Calculated properties

Q: What does GLLB-SC give for Sn2AsF [Pmn21] (remark: doubtful)?
A: The hole mass (harmonic mean over directions) is 0.509 m_e.

Q: What does GGA-PBEsol give for CsAu [Pm-3m]?
A: The hole mass (harmonic mean over directions) is 0.142 m_e.

Q: What does GGA-PBE give for alpha-RuP4 (remark: doubtful)?
A: The hole mass (harmonic mean over directions) is 0.579 m_e.

Q: What does rSCAN give for BaAl2HfO6 [P4/mmm]?
A: The hole mass (harmonic mean over directions) is 2.027 m_e.

Q: What does r²SCAN give for RbKSe3 [Cmc21]?
A: The hole mass (harmonic mean over directions) is 1.892 m_e.

Task: estimate the GGA-PBEsol result for Cu2ScAlO4 [P-3m1] (remark: doubtful).
Answer: hole mass (harmonic mean over directions) 1.328 m_e, elastic constant C12 79.25 GPa, Poisson's ratio (Hill average) 0.342 and longitudinal speed of sound in a polycrystal 6.968 km/s

Q: What does GGA-PBEsol give for PbMg3S4 [R3m] (remark: doubtful)?
A: The hole mass (harmonic mean over directions) is 1.979 m_e.

Task: estimate the GGA-PBE result for Mg4SnN4 [P-43m] (remark: doubtful: the gap is so narrow that the bands may be inverted).
Answer: hole mass (harmonic mean over directions) 2.200 m_e

Task: estimate the rev-vdW-DF2 result for B2NP [P-6m2] (at 4.5 GPa).
Answer: hole mass (harmonic mean over directions) 0.099 m_e

Q: What does GGA-PBE give for ordered Mg0.5Zn0.5O [Pm] (-2.25% biaxial strain in the (001) plane, other dimensions held)?
A: The hole mass (harmonic mean over directions) is 1.125 m_e, the energy relative to the unstrained cell is 11.48 meV/atom and the mean in-plane stress, positive in tension is -6.632 GPa.

Q: What does DFT-LDA give for wurtzite GaAs [P63mc] (-1.5% uniaxial strain along [11-20])?
A: The hole mass (harmonic mean over directions) is 0.079 m_e, the energy relative to the unstrained cell is 1.949 meV/atom and the uniaxial stress, positive in tension is -1.852 GPa.
When unstrained GaAs (F-43m) is measured, the hole mass is 0.48 m_e (density-of-states).

Q: What does GGA-PBE give for BaPbHf2O6 [Pmm2] (+1.6% uniaxial strain along [001]) (remark: doubtful)?
A: The hole mass (harmonic mean over directions) is 1.808 m_e.

Q: What does GGA-PBEsol give for Pb2ZrHfO6 [I4mm]?
A: The hole mass (harmonic mean over directions) is 0.562 m_e.

Q: What does GGA-PBEsol give for ordered W0.5Mo0.5O3 [Fm-3m] (-2.4% biaxial strain in the (001) plane) (remark: doubtful: the gap is so narrow that the bands may be inverted)?
A: The hole mass (harmonic mean over directions) is 1.613 m_e.

Q: What does optB88-vdW give for WMo3S8 [Pmm2]?
A: The hole mass (harmonic mean over directions) is 0.684 m_e.

Task: estimate the PBE+D3(BJ) result for HfSnSSe3 [P3m1] (remark: doubtful: the gap is so narrow that the bands may be inverted).
Answer: hole mass (harmonic mean over directions) 0.270 m_e

Q: What does SCAN give for ordered AlP0.75As0.25 [Cm]?
A: The hole mass (harmonic mean over directions) is 0.331 m_e.

Q: What does GGA-PBE give for ordered CdS0.75Te0.25 [Amm2] (+3% biaxial strain in the (010) plane, other dimensions held) (remark: doubtful: the gap is so narrow that the bands may be inverted)?
A: The hole mass (harmonic mean over directions) is 0.160 m_e.

Task: estimate the r²SCAN result for tetragonal Ruddlesden-Popper Sr3Hf2O7 [I4/mmm] (+1.6% biaxial strain in the (001) plane).
Answer: hole mass (harmonic mean over directions) 1.475 m_e and mean in-plane stress, positive in tension 4.805 GPa

Q: What does GGA-PBEsol give for InGa4ScN6 [P3m1]?
A: The hole mass (harmonic mean over directions) is 0.643 m_e.

Task: estimate the GGA-PBE result for ZnV2O6 [C2/m] (remark: doubtful).
Answer: hole mass (harmonic mean over directions) 2.523 m_e

Task: estimate the GGA-PBE result for InAlO3 [C2/m] (remark: doubtful).
Answer: hole mass (harmonic mean over directions) 0.838 m_e

Task: estimate the r²SCAN result for Al5PAs3Sb [Cm].
Answer: hole mass (harmonic mean over directions) 0.363 m_e

Task: estimate the GGA-PBE result for ordered Ge2.5Si0.5N4 [R-3m] (+2.25% biaxial strain in the (11-20) plane, other dimensions held) (remark: doubtful).
Answer: hole mass (harmonic mean over directions) 0.802 m_e and energy relative to the unstrained cell 16.66 meV/atom